Calculated properties

[PET-OMat-S (machine-learned potential)] orthorhombic MgW [Cmmm], -1% equibiaxial strain in (010): lowest optical phonon at the zone centre (negative if imaginary) = 107.3 cm⁻¹
[PET-OMat-S (machine-learned potential)] orthorhombic MgCuF4 [Cmmm]: lowest optical phonon at the zone centre (negative if imaginary) = -202.0 cm⁻¹